crystal	symmetry	system	functional	result
Nb5In2	I4/mmm	-	DFT (r2SCAN)	average surface energy of the equilibrium crystal shape 0.83 J m⁻²; area fraction of the dominant facet family in the Wulff shape 66 %; ECS flatness 3.66; Wulff shape elongation 1; sphericity (Wulff construction) 0.69; 5 nm particle formation energy 0.211 eV per atom
thortveitite-type Sc2Si2O7	-	face: (0 1 0)	DFT (r2SCAN)	average surface energy of the equilibrium crystal shape 1.20 J m⁻²; area fraction of the dominant facet family in the Wulff shape 46 %; ECS flatness 1.34; Wulff shape elongation 1.117; sphericity (Wulff construction) 0.89; 5 nm particle formation energy -3.325 eV per atom
tin telluride Sn3Te4	R-3m	-	r2SCAN+rVV10	average surface energy of the equilibrium crystal shape 0.29 J m⁻²; area fraction of the dominant facet family in the Wulff shape 39 %; ECS flatness 2.185; Wulff shape elongation 1; sphericity (Wulff construction) 0.83; 5 nm particle formation energy -0.170 eV per atom
strontium zinc germanide Sr2Zn3Ge	Fmmm	-	r2SCAN+rVV10	average surface energy of the equilibrium crystal shape 0.887 J m⁻²; ECS flatness 1.13; Wulff shape elongation 1.03; sphericity (Wulff construction) 0.94; 5 nm particle formation energy -0.230 eV per atom
Sc4Sb3S	R-3m	-	r2SCAN+rVV10	average surface energy of the equilibrium crystal shape 0.71 J m⁻²; area fraction of the dominant facet family in the Wulff shape 96 %; ECS flatness 1; Wulff shape elongation 1.02; sphericity (Wulff construction) 0.81; 5 nm particle formation energy -1.190 eV per atom
zirconium copper germanide Zr2CuGe4	Amm2	-	r2SCAN+rVV10	average surface energy of the equilibrium crystal shape 0.807 J m⁻²; ECS flatness 1.29; Wulff shape elongation 1; 5 nm particle formation energy -0.249 eV per atom
Mg2Rh intermetallic	I4/mmm	face: (0 0 1)	DFT (r2SCAN)	average surface energy of the equilibrium crystal shape 0.99 J m⁻²; area fraction of the dominant facet family in the Wulff shape 44 %; ECS flatness 2.38; Wulff shape elongation 1; sphericity (Wulff construction) 0.82; 5 nm particle formation energy -0.277 eV per atom
Y4BeI5	C2/m	-	DFT (r2SCAN)	average surface energy of the equilibrium crystal shape 0.17 J m⁻²; area fraction of the dominant facet family in the Wulff shape 55 %; ECS flatness 1.568; Wulff shape elongation 3.12; sphericity (Wulff construction) 0.67; 5 nm particle formation energy -1.088 eV per atom